DFT results

crystalline MoTa on an a-ZrO₂ substrate
functional: r2SCAN meta-GGA
remark: a learned potential made the glass
work function Φ of the detached electrode: 4.637 eV
unrelaxed work of adhesion: 3.203 J m-2